Computed values

gaseous Mo(O2CH), name: (formato)molybdenum by ωB97M-V without VV10//ωB97X-D3(BJ) => magnitude of the dipole moment 2.63 D
gaseous Re(O)H, name: hydridooxorhenium by ωB97M-V without VV10//ωB97X-D3(BJ) (remark: a ground state's spin is unsure) => magnitude of the dipole moment 2.29 D
gaseous SiMe2(NMe2)2, name: bis(dimethylamino)dimethylsilane by ωB97M-V without VV10//ωB97X-D3(BJ) => magnitude of the dipole moment 0.04 D
lanthanum–tantalum neutral-atom pair in isolation, positive sign corresponds to δ+ on Ta, lowest electronic state obtained by scalar-relativistic r²SCAN => μ at 1.5 Å separation -1.42 D, μ at 1.6 Å separation -1.35 D, μ at 1.8 Å separation -1.76 D, μ at 2 Å separation -5.14 D, μ at 2.2 Å separation -5.03 D
gaseous SiF2I, name: difluoroiodosilyl radical by ωB97M-V without VV10//ωB97X-D3(BJ) => magnitude of the dipole moment 1.10 D
gaseous Ti(NHtBu)4 by PBE0-D3(BJ) => magnitude of the dipole moment 0.01 D, E<sub>HOMO</sub> -6.06 eV, theoretical E<sub>LUMO</sub> − E<sub>HOMO</sub> 5.20 eV, zero-point vibrational energy 1445.2 kJ mol⁻¹, standard absolute molar entropy, 298 K 767 J/(mol K), harmonic ν̃ of the most intense IR band 1250 1/cm
gaseous AuMe3(C2H4) by PBE0-D3(BJ) => magnitude of the dipole moment 2.15 D, E<sub>HOMO</sub> -6.59 eV, theoretical E<sub>LUMO</sub> − E<sub>HOMO</sub> 6.24 eV, zero-point vibrational energy 432.7 kJ mol⁻¹, standard absolute molar entropy, 298 K 411 J/(mol K), harmonic ν̃ of the most intense IR band 3046 1/cm
gaseous SnEt4, name: tetraethyltin by ωB97M-V without VV10//ωB97X-D3(BJ) => magnitude of the dipole moment 0.01 D
gaseous GeH3Ph by PBE0-D3(BJ) => magnitude of the dipole moment 0.75 D, E<sub>HOMO</sub> -7.36 eV, theoretical E<sub>LUMO</sub> − E<sub>HOMO</sub> 6.75 eV, zero-point vibrational energy 299.0 kJ mol⁻¹, standard absolute molar entropy, 298 K 361 J/(mol K), harmonic ν̃ of the most intense IR band 2140 1/cm
gaseous Fe(OAc)3 by PBE0-D3(BJ) => magnitude of the dipole moment 0.16 D, E<sub>HOMO</sub> -7.97 eV, theoretical E<sub>LUMO</sub> − E<sub>HOMO</sub> 4.85 eV, zero-point vibrational energy 405.3 kJ mol⁻¹, standard absolute molar entropy, 298 K 561 J/(mol K), harmonic ν̃ of the most intense IR band 1534 1/cm
gaseous Hthd, name: 2,2,6,6-tetramethyl-3,5-heptanedione (enol) by ωB97M-V without VV10//ωB97X-D3(BJ) => magnitude of the dipole moment 2.82 D, isotropic static electronic polarizability 21.9 Å3
gaseous RhFCl, name: chlorofluororhodium by ωB97M-V without VV10//ωB97X-D3(BJ) => magnitude of the dipole moment 0.35 D
gaseous Bi(tBu)Cl2 by PBE0-D3(BJ) => magnitude of the dipole moment 4.10 D, E<sub>HOMO</sub> -7.03 eV, theoretical E<sub>LUMO</sub> − E<sub>HOMO</sub> 5.21 eV, zero-point vibrational energy 322.4 kJ mol⁻¹, standard absolute molar entropy, 298 K 435 J/(mol K), harmonic ν̃ of the most intense IR band 3015 1/cm
titanium–molybdenum neutral-atom pair in isolation, positive sign corresponds to δ+ on Mo, lowest electronic state obtained by scalar-relativistic r²SCAN => μ at 1.2 Å separation 0.19 D, μ at 1.3 Å separation -0.31 D, μ at 1.4 Å separation -0.74 D, μ at 1.5 Å separation -1.08 D, μ at 1.6 Å separation -1.24 D, μ at 1.8 Å separation -0.45 D
gaseous Ru(OSi(OH)3)(EtCp) by ωB97X-D3(BJ) => permanent electric dipole moment (μ) 1.57 D
gaseous In(NMe3), name: (trimethylamine)indium by ωB97M-V without VV10//ωB97X-D3(BJ) => magnitude of the dipole moment 3.84 D